Benchmark for Pb5Ge3O11 (P3)

Longitudinal speed of sound
- expt.: 3.01 km/s
- calculated, DFT (r2SCAN): 3.06 km/s

Density
- expt.: 7.326 g/cm³ (trigonal, X-ray density)
- expt.: 7.39 g/cm³ (trigonal, single crystal, bulk density)
- expt.: 7.33 g/cm³ (trigonal, single crystal, bulk density)
- calculated, DFT (r2SCAN): 7.25 g/cm³

Poisson's ratio
- expt.: 0.249 (trigonal, single crystal, 298 K, Hill average of single-crystal constants, adiabatic, ultrasonic pulse)
- expt.: 0.248 (trigonal, single crystal, 298 K, Hill average of single-crystal constants, adiabatic, resonance)
- calculated, BEEF-vdW: 0.239
- calculated, DFT (PBEsol): 0.26
- calculated, rev-vdW-DF2: 0.256
- calculated, AM05: 0.241
- calculated, DFT (r2SCAN): 0.247
- calculated, hybrid DFT (HSE06): 0.229
- calculated, LAK: 0.26
- calculated, revPBE: 0.221
- calculated, DFT (LDA): 0.265
- calculated, DFT (PBE): 0.245
- calculated, r2SCAN+D3: 0.246
- calculated, MS2: 0.261
- calculated, PBE0: 0.23
- calculated, RPBE: 0.216